First-principles data

compound & space group & method & result & experiment \\
\hline
K2NiF4-type Sr$_2$CoO$_4$ & - & r²SCAN & theoretical density 5.54 g/cm3; energy relative to competing phases 18 meV per atom; E$_{coh}$ 5.11 eV atom⁻¹; total DOS at the Fermi energy 0.29 per eV per atom & - \\
Tl2BaTe2 & R-3m & optB86b-vdW & theoretical density 6.93 g/cm3; energy relative to competing phases 19 meV per atom & - \\
Fe$_5$Ga$_2$B$_2$ & No. 64 & r²SCAN & theoretical density 7.50 g/cm3; energy relative to competing phases 74 meV per atom; E$_{coh}$ 4.72 eV atom⁻¹; total DOS at the Fermi energy 0.42 per eV per atom & - \\
WMoO6 & Pmn21 & r²SCAN+U+rVV10 & theoretical density 6.36 g/cm3; energy relative to competing phases 52 meV per atom & - \\
Heusler Pd2HfSn & Fm-3m & r²SCAN & theoretical density 12.03 g/cm3; energy relative to competing phases 58 meV per atom; E$_{coh}$ 5.17 eV atom⁻¹; total DOS at the Fermi energy 0.37 per eV per atom & - \\
Cs$_6$GaAl$_3$As$_2$Se$_6$ & No. 4 & r²SCAN+rVV10 & theoretical density 4.25 g/cm3; energy relative to competing phases 54 meV per atom; E$_{coh}$ 3.47 eV atom⁻¹ & - \\
Li$_2$Mo$_3$Te$_4$ & No. 146 & r²SCAN+rVV10 & theoretical density 6.58 g/cm3; energy relative to competing phases 54 meV per atom; E$_{coh}$ 4.00 eV atom⁻¹ & - \\
La$_2$SnSb$_2$Te$_3$ & No. 129 & r²SCAN+rVV10 & theoretical density 6.82 g/cm3; E$_{coh}$ 4.32 eV atom⁻¹; total DOS at the Fermi energy 0.275 per eV per atom & - \\
Sc$_2$SbSe & No. 227 & r²SCAN & theoretical density 5.29 g/cm3; energy relative to competing phases 37 meV per atom; E$_{coh}$ 4.74 eV atom⁻¹; total DOS at the Fermi energy 0.42 per eV per atom & - \\
TaMo$_7$Ge$_4$Si$_{12}$ & No. 123 & r²SCAN & theoretical density 7.13 g/cm3; energy relative to competing phases 72 meV per atom; E$_{coh}$ 5.29 eV atom⁻¹; total DOS at the Fermi energy 0.12 per eV per atom & - \\
MgNi$_3$B & No. 221 & r²SCAN+rVV10 & theoretical density 6.31 g/cm3; energy relative to competing phases 80 meV per atom; E$_{coh}$ 4.79 eV atom⁻¹; total DOS at the Fermi energy 0.63 per eV per atom & - \\
PtZn & No. 141 & r²SCAN & theoretical density 14.98 g/cm3; E$_{coh}$ 4.03 eV atom⁻¹; total DOS at the Fermi energy 0.341 per eV per atom & - \\
In4AsP3 & P-43m & r²SCAN+rVV10 & theoretical density 4.98 g/cm3; energy relative to competing phases 4 meV per atom; E$_{coh}$ 3.38 eV atom⁻¹ & - \\
Th$_2$Ge$_2$SiTe & No. 40 & r²SCAN & theoretical density 8.38 g/cm3; energy relative to competing phases 32 meV per atom; E$_{coh}$ 5.30 eV atom⁻¹; total DOS at the Fermi energy 0.26 per eV per atom & - \\
CaTh(PO$_4$)$_2$ & No. 62 & r²SCAN & theoretical density 4.89 g/cm3; energy relative to competing phases 14 meV per atom; E$_{coh}$ 6.33 eV atom⁻¹ & CaTh(PO4)2 (brabantite, monazite type, P21/c): density = 5.28 g/cm³ (X-ray density, natural mineral heated to 900 C, X-ray diffraction) \\
Ra$_4$SnAs$_4$ & No. 137 & r²SCAN+rVV10 & theoretical density 6.49 g/cm3; energy relative to competing phases 22 meV per atom; E$_{coh}$ 3.56 eV atom⁻¹ & - \\